Simulation summary

Formula; Method; Result; expt.
Zn0.375Cd0.625Se/Cd0.375Mg0.625S0.625Se0.375 on Zn0.625Cd0.375Se(001); HSE06 + spin-orbit coupling; "ΔE_c (Cd0.375Mg0.625S0.625Se0.375 relative to Zn0.375Cd0.625Se) 0.548 eV; ΔE_v (Zn0.375Cd0.625Se relative to Cd0.375Mg0.625S0.625Se0.375) 0.836 eV; calculated bandgap of Zn0.375Cd0.625Se 1.60 eV; calculated bandgap of Cd0.375Mg0.625S0.625Se0.375 2.99 eV"; -
InGaAs (In fraction 0.4375)–In0.375Al0.5Ga0.125As0.25P0.75 heterointerface grown on GaAs(001); HSE06 + spin-orbit coupling; "ΔE_c (In0.375Al0.5Ga0.125As0.25P0.75 relative to In0.4375Ga0.5625As) 0.572 eV; ΔE_v (In0.4375Ga0.5625As relative to In0.375Al0.5Ga0.125As0.25P0.75) 0.733 eV; calculated bandgap of In0.4375Ga0.5625As 0.784 eV; calculated bandgap of In0.375Al0.5Ga0.125As0.25P0.75 2.09 eV"; -
InGaAs (In fraction 0.8125)–In0.1875Al0.75Ga0.0625As0.75Sb0.25 heterointerface grown on InP(001); HSE06 + spin-orbit coupling; "ΔE_c (In0.1875Al0.75Ga0.0625As0.75Sb0.25 relative to In0.8125Ga0.1875As) 1.03 eV; ΔE_v (In0.8125Ga0.1875As relative to In0.1875Al0.75Ga0.0625As0.75Sb0.25) 0.155 eV; calculated bandgap of In0.8125Ga0.1875As 0.421 eV; calculated bandgap of In0.1875Al0.75Ga0.0625As0.75Sb0.25 1.61 eV"; -
In0.875Ga0.125As0.4375P0.5625–InAlAs (In fraction 0.0625) heterointerface grown on InP(001); HSE06 + spin-orbit coupling; "ΔE_c (In0.0625Al0.9375As relative to In0.875Ga0.125As0.4375P0.5625) 0.586 eV; ΔE_v (In0.875Ga0.125As0.4375P0.5625 relative to In0.0625Al0.9375As) 0.135 eV; calculated bandgap of In0.875Ga0.125As0.4375P0.5625 0.939 eV; calculated bandgap of In0.0625Al0.9375As 1.66 eV"; -
InGaAs (In fraction 0.5)–InP heterointerface grown on InP(001); HSE06 + spin-orbit coupling; "ΔE_c (InP relative to In0.5Ga0.5As) 0.292 eV; ΔE_v (In0.5Ga0.5As relative to InP) 0.440 eV; calculated bandgap of In0.5Ga0.5As 0.652 eV; calculated bandgap of InP 1.38 eV"; -
InAs–AlSb heterointerface grown on InAs(110); HSE06 + spin-orbit coupling; "ΔE_c (AlSb relative to InAs) 1.34 eV; ΔE_v (InAs relative to AlSb) -0.277 eV; calculated bandgap of InAs 0.300 eV; calculated bandgap of AlSb 1.36 eV"; "the interface of AlSb with InAs: conduction band offset 1.35 eV (in size); the interface of InAs with AlSb: valence band offset 0.11 eV (AlSb's edge is the higher, 300 K)"
β-Al0.25In0.25Ga1.5O3/β-Al1.25In0.25Ga0.5O3 on β-Al0.25In0.25Ga1.5O3(−201); a dielectric-dependent hybrid + spin-orbit coupling; "ΔE_c (β-Al1.25In0.25Ga0.5O3 relative to β-Al0.25In0.25Ga1.5O3) 0.631 eV; calculated bandgap of β-Al0.25In0.25Ga1.5O3 4.95 eV; calculated bandgap of β-Al1.25In0.25Ga0.5O3 5.84 eV"; -